First-principles data

[Buckingham (force field)] TiO2 [Fd-3m], +2.4% biaxial strain in the (001) plane, other dimensions held: energy relative to the unstrained cell = 14.19 meV/atom, mean in-plane stress, positive in tension = 3.542 GPa
[revPBE] Ga2TeSe, ultrathin sheet, strained +1% along both in-plane axes: energy relative to the unstrained cell = 2.154 meV/atom, mean in-plane stress, positive in tension = 0.741 N/m
[PET-OMat-S (machine-learned potential)] zinc-blende indium(III) arsenide [F-43m], +6.75% [001]/[110] shear strain: energy relative to the unstrained cell = 14.42 meV/atom, shear stress = 2.272 GPa
[PET-OMat-S+D3(BJ) (machine-learned potential)] HZO [Pc], (001) biaxial strain, ε = +1.5%: energy relative to the unstrained cell = 6.378 meV/atom, mean in-plane stress, positive in tension = 5.815 GPa
[PET-OMAD-S (machine-learned potential)] Pt6AgZn [P4/mmm], +0.5% [100] uniaxial strain: energy relative to the unstrained cell = 0.134 meV/atom, uniaxial stress, positive in tension = 0.574 GPa
[DFT-PBEsol] InGa2AlSe6 [R3], (0001) biaxial strain, ε = +0.8%: energy relative to the unstrained cell = 1.217 meV/atom, mean in-plane stress, positive in tension = 1.119 GPa
[SevenNet-0 (machine-learned potential)] NaLiNb2O6 [R3], +3% uniaxial strain along [0001]: energy relative to the unstrained cell = 4.537 meV/atom, uniaxial stress, positive in tension = 4.058 GPa
[PET-MAD-S 1.6 (machine-learned potential)] CoZr3Ni2Si3 [P3m1], (0001) biaxial strain, ε = -1%: energy relative to the unstrained cell = 1.767 meV/atom, mean in-plane stress, positive in tension = -1.627 GPa
[rVV10] Sb2SSeTe [R3m], biaxially strained by +1.5% in the (0001) plane, cell otherwise fixed: energy relative to the unstrained cell = 4.288 meV/atom, mean in-plane stress, positive in tension = 1.553 GPa
[DFT-PBEsol] zinc-blende cadmium sulphide, +1.5% [001] uniaxial strain: energy relative to the unstrained cell = 0.403 meV/atom, uniaxial stress, positive in tension = 0.434 GPa
[MACE-MPA-0+D3(BJ) (machine-learned potential)] Yb2SO [P4/mmm], (001) biaxial strain, ε = +1%: energy relative to the unstrained cell = 2.955 meV/atom, mean in-plane stress, positive in tension = 2.643 GPa
[MACE-MPA-0 (machine-learned potential)] Ni3Sn2Sb2 [C2/m], +3% [001] uniaxial strain: energy relative to the unstrained cell = 4.021 meV/atom, uniaxial stress, positive in tension = 2.225 GPa
[MACE-MPA-0 (machine-learned potential)] Cr3MnSi4 [R3], biaxially strained by +1.6% in the (0001) plane, cell otherwise fixed: energy relative to the unstrained cell = 8.705 meV/atom, mean in-plane stress, positive in tension = 6.820 GPa
[CHGNet 0.3.0 (machine-learned potential)] zinc-blende ZnS [F-43m], (001) biaxial strain, ε = -1%: energy relative to the unstrained cell = 0.910 meV/atom, mean in-plane stress, positive in tension = -0.669 GPa
[SevenNet-0 (machine-learned potential)] RuCo2PtSi8 [R3m], (0001) biaxial strain, ε = -2%: energy relative to the unstrained cell = 3.468 meV/atom, mean in-plane stress, positive in tension = -2.109 GPa
[PET-OMAD-S (machine-learned potential)] L12 Pd3Au, (110) biaxial strain, ε = +1%: energy relative to the unstrained cell = 2.079 meV/atom, mean in-plane stress, positive in tension = 2.239 GPa